{"formula": "AlH₃Br(ads) on Mo(110)", "xc": "RPBE//rev-vdW-DF2", "remark": "the same calculation in rev-vdW-DF2 missed its lab check; a bond is so stretched that an adsorbate may be little more than its pieces; some starts fell apart, so it may be short-lived", "formation energy referenced to solid Al and gas-phase HBr and H₂ [eV]": -2.92}
{"formula": "CH₃N(CH₃)CH₂CHN(CH₃)CH₃ on Ni-terminated δ-Ni₂Si(100), axes b < a < c", "xc": "RPBE//rev-vdW-DF2", "remark": "the same calculation in rev-vdW-DF2 missed its lab check", "ΔEf (vs. CH₄(g), NH₃(g), H₂(g)) [eV]": 7.04}
{"formula": "self-trapped holes (a peroxide at charge +2) in amorphous In-Ga-Zn oxide (In:Ga:Zn = 3:1:2)", "case": "on atoms within a few Å of an O site at the top of the valence band, originally bonded to Zn at 1.86 Å, Zn at 1.92 Å, Zn at 1.96 Å, Fermi level at the conduction band minimum, against the perfect film", "xc": "HISS", "remark": "a learned potential made the glass; not checked against measurements, and a related check on crystals missed; one site in one model", "formation energy at charge +2 [eV]": 3.30}
{"formula": "Ni(C₂H₄)Cl on Al/Ni-terminated NiAl(110)", "xc": "rev-vdW-DF2", "remark": "this method missed its lab check", "ΔEf [Ni(s), CH₄(g), HCl(g), H₂(g) reference] [eV]": 0.67}
{"formula": "Ta(C₂H₅)F₄/Al₃Ta(110) (Al-terminated)", "xc": "rev-vdW-DF2", "remark": "this method missed its lab check; some starts fell apart, so it may be short-lived", "ΔEf [Ta(s), CH₄(g), HF(g), H₂(g) reference] [eV]": -4.86}
{"formula": "CH₃CH₂CH₂C/CoSi₂(111) (Si-terminated)", "xc": "optB88-vdW//rev-vdW-DF2", "remark": "the same calculation in rev-vdW-DF2 missed its lab check", "formation energy relative to CH₄(g) and H₂(g) [eV]": 3.47}
{"formula": "CH₂NCH₂(ads) on Ir(111)", "xc": "rev-vdW-DF2", "remark": "this method missed its lab check", "ΔEf (vs. CH₄(g), NH₃(g), H₂(g)) [eV]": 1.81}
{"formula": "atomic Si adsorbed on Si-terminated tetragonal MoSi2(112) precovered with 4.8 Si per nm²", "case": "1.24 nm² cell", "xc": "optB88-vdW//rev-vdW-DF2", "remark": "the same calculation in rev-vdW-DF2 missed its lab check on clean surfaces; an adsorbed state may be short-lived", "formation energy relative to SiH₄(g) and H₂(g) [eV]": -0.03, "ΔΔE_ads vs. clean surface (positive = weaker binding) [eV]": -0.01}
{"formula": "one F atom replacing one O atom in amorphous In-Ga oxide (In:Ga atomic ratio 1:1)", "case": "O site originally coordinated by three Ga (1.89, 1.92, 2.20 Å) and one In (2.16 Å), EF at the CBM, relative to ½F₂ and ½O₂", "xc": "HISS", "remark": "a learned potential made the glass; not checked against measurements; one site in one model", "formation energy at charge +1 [eV]": -0.60}
{"formula": "N on O's site in amorphous In-Zn oxide (In:Zn = 1:2)", "case": "at an O site originally bonded to Zn at 1.93 Å, Zn at 2.07 Å, Zn at 2.07 Å, Zn at 2.15 Å, Zn at 2.16 Å, Fermi level at the conduction band minimum, against ½N2 and ½O2", "xc": "DD-PBE0", "remark": "a learned potential made the glass; not checked against measurements, and a related check on crystals missed; a single hole may be bound too weakly; one site in one model", "formation energy at charge 0 [eV]": 4.52}
{"formula": "SiHN(CH₃)₂ on Ni/Si-terminated NiSi(111)", "xc": "optB88-vdW//rev-vdW-DF2", "remark": "the same calculation in rev-vdW-DF2 missed its lab check", "ΔE_form (ref. CH₄(g), NH₃(g), SiH₄(g), H₂(g)) [eV]": 0.10}
{"formula": "single F-for-O substitution in an amorphous oxide with cation composition In:Ga:Zn = 1:3:2", "case": "on a threefold O site with Ga neighbors at 1.87, 1.87 and 1.88 Å in the pristine host, Fermi energy at the conduction band edge, with respect to ½F₂ and ½O₂", "xc": "HSE06 (relaxed in HSE06)", "remark": "a learned potential made the glass; not checked against measurements; one site in one model", "formation energy at charge +1 [eV]": 0.53, "formation energy at charge -1 [eV]": 1.56}
{"formula": "O₂_i molecule in a-In-Ga-Zn-O at an In:Ga:Zn atomic ratio of 2:1:1", "case": "at a site beside a void where it rests at charge 0 as a triplet O2 molecule, with O bonded to In at 2.61 Å, and O bonded to Zn at 2.30 Å, Fermi level at the conduction band minimum, against O2 gas", "xc": "DD-PBE0", "remark": "a learned potential made the glass; not checked against measurements, and a related check on crystals missed; without dispersion; one site in one model; includes a lasting rearrangement of the glass", "formation energy at charge -1 [eV]": 0.24, "formation energy at charge -2 [eV]": -0.79}
{"formula": "O₂ interstitial in amorphous In-Zn oxide with a cation ratio of In:Zn = 5:1", "case": "vs. gas-phase O₂, Fermi level set to the CB edge, site by a void, relaxed structure for q = 0: triplet O₂, zero metal coordination on each O", "xc": "DD-PBE0", "remark": "a learned potential made the glass; not checked against measurements, and a related check on crystals missed; without dispersion; one site in one model", "formation energy at charge 0 [eV]": 1.28, "formation energy at charge -2 [eV]": -0.20}
{"formula": "CCHO(ads) on Ru(101̄5)", "xc": "optB88-vdW//rev-vdW-DF2", "remark": "the same calculation in rev-vdW-DF2 missed its lab check", "ΔEf (vs. CH₄(g), H₂O(g), H₂(g)) [eV]": 1.40}
{"formula": "atomic ruthenium adsorbed on the Al-terminated (100) surface of RuAl with 14.0 preadsorbed oxygen atoms per nm²", "case": "lateral cell area: 1.07 nm²", "xc": "r²SCAN+rVV10//rev-vdW-DF2", "remark": "the same calculation in rev-vdW-DF2 missed its lab check on clean surfaces; the surface itself rearranges; an adsorbed atom has sunk below the surface; an adsorbed state may be short-lived; the layer has a lower arrangement that the search missed; may include a further rebuilding of the surface", "formation energy relative to Ru(s) [eV]": 1.01, "ΔΔE_ads vs. clean surface (positive = weaker binding) [eV]": -0.82}